Simulation summary

Formula & Symmetry & System & Method & Isotropic ¹⁷O hyperfine coupling a [MHz] & Axial ¹⁷O hyperfine coupling b (A∥ = a + 2b) [MHz] & Quadrupole coupling eQVzz/h of ¹⁷O [MHz] & Field-gradient asymmetry η & Net spin on the atom (in its Voronoi cell) [electrons] & Net s spin on the atom (in its PAW sphere) [electrons] \\
\hline
bixbyite In$_{2}$O$_{3}$ & Ia$\bar{3}$ & ($\mathrm{F_{i}}$–$\mathrm{Ga_{In}}$) defect complex, charge 0, spin 1/2, on the In site with 6 O at a mean 2.18 Å, about C1 symmetry, nucleus: O with 1 Ga at 1.95 Å and 2 In at 2.24 to 2.32 Å, with the most spin & DFT-HSE06 & -52.9 & -128 & -12.9 & 0.25 & 0.847 & 0.013 \\